Q: What does HSE06 on r2SCAN+rVV10 geometries give for a free-standing (111) film of 2 cation layers cut from rhombohedral (R3) HfO2 (indexed on a 5.1 × 5.1 × 5.1 Å cell, bare, faces named by its polarization as cut) (remark: not checked against measurements)?
A: The E(parent bulk) − E(monoclinic P21/c bulk) is 210.9 meV per cation.

Q: What does r2SCAN on r2SCAN+rVV10 geometries give for a freestanding (001)-oriented ZrO₂ thin film 6 cation layers thick, cut from the ferroelectric orthorhombic Pca2_1 phase (polar axis c, with 1 × (3 O replaced by 2 N) on each face per 27 Å² cell, faces named by its polarization as cut) (remark: not checked against measurements)?
A: The E(parent bulk) − E(monoclinic P21/c bulk) is 50.0 meV per cation.

Task: estimate the PBEsol on r2SCAN+rVV10 geometries result for a freestanding (101)-oriented Hf₀.₅Zr₀.₅O₂ thin film 8 cation layers thick, cut from the ferroelectric orthorhombic Pca2_1 phase ([001] polar axis, alternating Hf/Zr cation planes, OH⁻ adsorption on the positive face and H⁺ adsorption on the negative face, 1 of each per 74 Å² (1×2) cell) (remark: not checked against measurements).
Answer: E(parent bulk) − E(monoclinic P21/c bulk) 55.2 meV per cation